Computed values

With HSE06, we obtain for a film with its surfaces parallel to the (11-20) planes of CIrV2 (about 7 Å thick (on the ordered crystal's own axes)) a density of states within about 0.2 eV of the Fermi level of 0.525 states/eV per atom.